{"formula": "La2AsTe", "sg": "R-3m", "xc": "r²SCAN+rVV10", "centre of gravity of the occupied As 4p states with respect to the Fermi energy [eV]": -2.62, "n(Te 5s) per atom summed over filled states": 1.6, "centre of gravity of the occupied Te 5s states with respect to the Fermi energy [eV]": -11.94, "n(Te 5p) per atom summed over filled states": 4.4, "centre of gravity of the occupied Te 5p states with respect to the Fermi energy [eV]": -3.66}
{"formula": "Ta2Rh5Pt", "sg": "Pbam", "xc": "r2SCAN", "ρλ along the worst axis [×10⁻¹⁶ Ω m²]": 11.8}
{"formula": "In2Ba6N", "sg": "Fm-3m", "xc": "r2SCAN", "ratio of absorption cross-section to particle volume for a small sphere suspended in water at wavelengths of 400 to 700 nm [μm²/μm³]": 24, "ratio of absorption cross-section to particle volume for a small sphere suspended in water at wavelengths of 700 to 1350 nm [μm²/μm³]": 9.7}
{"formula": "CuNiCa2As2", "sg": "P-6m2", "xc": "r2SCAN", "shear elastic modulus [GPa]": 43.4, "E-modulus [GPa]": 110, "Poisson ratio": 0.26, "density [g/cm^3]": 4.97, "modulus of hydrostatic compression [GPa]": 71.9, "universal anisotropic index": 0.36}